Calculated properties

amorphous SiO₂ with a surface F coverage of 4.1 nm⁻², etch step (*O)3SiF + CF2(g) → (*O)2SiF-CF2-*O (CF2 inserting into the Si-O back bond), at a site with one Si that starts bonded to F at 1.56, O at 1.61, O at 1.62 and O at 1.64 Å, whose 1.62 Å bond breaks, 1.45 nm² cell
functional: RPBE//r²SCAN+rVV10
remark: r2SCAN+rVV10 missed its lab check on barriers; one patch of a glass that a learned potential made; one site of one small amorphous model; the surface is metastable, as it has a lower form
activation barrier (from the adsorbed state): 0.44 eV
transition-state energy (relative to the separated reactants): 0.72 eV
reverse barrier: 1.67 eV
overall barrier (largest rise from any state to a later one): 0.72 eV